Simulation summary

With DFT (r2SCAN), we obtain for CdMn3O4 (space group #166) an electron effective mass of 0.26 m0.
With rev-vdW-DF2, we obtain for AlIn2TeSe2 (space group #8) ((001) in-plane biaxial strain of -1%) an electron effective mass of 0.11 m0.
With r2SCAN+D3(BJ), we obtain for C3H9ClSi (space group P21/m) (at 0.5 GPa) an electron effective mass of 0.54 m0.
With DFT (r2SCAN), we obtain for ordered Hg0.2Zn0.8S0.6Se0.4 (space group #119) an electron effective mass of 0.14 m0.
Calculations on Al3B4N7 (space group #160) (+1% [11-20] uniaxial strain) with DFT (r2SCAN) yield an electron effective mass of 0.42 m0.
Calculations on Zn3Cd2MgTe6 (space group #25) with SCAN+rVV10 yield an electron effective mass of 0.10 m0.
Calculations on AlSc2N3 (space group #8) with DFT (PBEsol) yield an electron effective mass of 0.56 m0.
Calculations on ordered Zr0.5Ti0.5GeO4 (space group #82) ((001) in-plane biaxial strain of -1.2%) with hybrid DFT (HSE06) (remark: doubtful) yield an electron effective mass of 7.99 m0.